Computed values

Q: What does r²SCAN give for Sr<sub>3</sub>CuNbN<sub>4</sub> in P-1 (without spin polarization)?
A: The density is 4.63 g/cm³ and the cohesive energy is 4.84 eV/atom.

Task: estimate the r²SCAN result for Mn<sub>3</sub>ScO<sub>6</sub> in P1.
Answer: density 4.85 g/cm³, energy above competing phases 113 meV/atom and cohesive energy 5.48 eV/atom

Q: What does r²SCAN give for FeHf<sub>2</sub>ZrN<sub>5</sub> in Cm?
A: The density is 8.95 g/cm³, the energy above competing phases is 28 meV/atom, the cohesive energy is 6.67 eV/atom and the states at Fermi level is 0.05 per eV per atom.

Task: estimate the r²SCAN result for V2Cr3Si in P4/nmm.
Answer: density 6.24 g/cm³, energy above competing phases 74 meV/atom, cohesive energy 4.30 eV/atom and states at Fermi level 0.45 per eV per atom

Q: What does r2SCAN+U give for NaCuNi<sub>3</sub>O<sub>8</sub> in R-3m (without spin polarization)?
A: The density is 4.16 g/cm³ and the states at Fermi level is 0.40 per eV per atom.

Q: What does r2SCAN+rVV10 give for Tl2Ba2GeSe5 in P-1?
A: The density is 6.18 g/cm³, the energy above competing phases is 9 meV/atom and the cohesive energy is 3.91 eV/atom.

Q: What does r²SCAN give for LaYGa2O6 in C2?
A: The density is 5.91 g/cm³, the energy above competing phases is 14 meV/atom and the cohesive energy is 6.07 eV/atom.

Q: What does r2SCAN+rVV10 give for YBiCo2Se5 in Pm?
A: The density is 6.23 g/cm³, the energy above competing phases is 61 meV/atom and the cohesive energy is 4.18 eV/atom.